Simulation summary

| formula | case | method | remark | E_surf (mean of both faces, relative to the crystal and free NH3 and H2O at 0 K) [J/m^2] | energy relative to the bulk rutile (P42/mnm) phase and free NH3 and H2O at 0 K [meV per cation] | E_sub per 2 N replacing 3 O (bare film reference, NH₃ source, H₂O by-product, negative if favorable) [eV] | absolute vacuum-level difference between the two surfaces [eV] | Δ(E_vac − E_VBM) relative to the bare film (bulk VBM, mean of the two faces) [eV] |
|---|---|---|---|---|---|---|---|---|
| free-standing SnO₂(101) thin film (rutile, P42/mnm, 6 cation layers) | 1 × (2 N replacing 3 O) per surface in a 27 Å² cell | r2SCAN+rVV10 | not checked against measurements | 4.5 | 1263.2 | 4.301 | 0.00 | -0.65 |